Computed values

Crystal, Symmetry, Case, Theory, Remark, E_vac − E_CBM [eV]
(0 2 1)-oriented InAl7N8 surface, "Cm, no. 8", "InAl3N4 termination above N, from the bulk band edges", r2SCAN meta-GGA, -, 1.90
(0 1 0)-oriented Sr2InNbO6 surface, "P21/c, no. 14", "O termination above O, from the bulk band edges", r2SCAN meta-GGA, -, 2.75
(0001)-oriented ScCrS3 surface, "R-3, no. 148", "Cr termination above 3 S, from the bulk band edges", HSE06 hybrid DFT, -, 6.00
(01-12)-oriented Tl2Nb6VCl18 surface, "R-3, no. 148", "Tl termination above Cl, from the bulk band edges", HSE06 hybrid DFT, -, 3.42
(1 0 1)-oriented LaYO3 surface, "Ibca, no. 73", "YO2 termination above O, from the bulk band edges", r2SCAN meta-GGA, -, 0.49
KBaAsO4, Pnma, "(001) surface, ending in Ba over 2 O, from the bulk band edges", r2SCAN meta-GGA, -, 0.09
(0 1 0)-oriented Mg3Fe4V6O24 surface, "P-1, no. 2", "O (out of FeO3) termination above FeO2 (out of FeO3) and V, from the bulk band edges", r2SCAN+U, -, 5.07
(01-120)-oriented CdGa4As4S surface, "R3m, no. 160", "CdGa4As4 termination above S, from the bulk band edges", HSE06 hybrid DFT, -, 4.08
(1 0 0)-oriented Bi6MgNb3O18 surface, "P1, no. 1", "O termination above Bi, O and NbO2, from the bulk band edges", HSE06 hybrid DFT, -, 6.24
(1 1 -1)-oriented InGa3N4 surface, "Cm, no. 8", "InGaN2 termination above Ga2N2, from the bulk band edges", r2SCAN meta-GGA, -, 3.73
LiHSO4, P21/c, "(011) surface, ending in HO over O, from the bulk band edges", r2SCAN+rVV10, -, 1.29
(11-23)-oriented NdFe3(BO3)4 surface, "R32, no. 155", "O termination above 2 O and B, from the bulk band edges", r2SCAN+U, 4f levels left out, 4.19
MgCN2, R-3m, "(01-12) surface, ending in N over MgC, from the bulk band edges", HSE06 hybrid DFT, -, 1.06
(0 1 0)-oriented Na3SbO4 surface, "P2/c, no. 13", "Na termination above Na and 2 O, from the bulk band edges", r2SCAN meta-GGA, -, 1.88
(2 1 0)-oriented Sr6ZrO8 surface, "Fm-3m, no. 225", "ZrO2 (out of Sr2ZrO2) termination above O, from the bulk band edges", r2SCAN meta-GGA, -, 0.71
(1 0 0)-oriented α-Zr(SO4)2 surface, -, "O (out of 3 O) termination above O, O, a half layer of S, 2 O (out of 3 O) and S, from the bulk band edges", HSE06 hybrid DFT, -, 5.29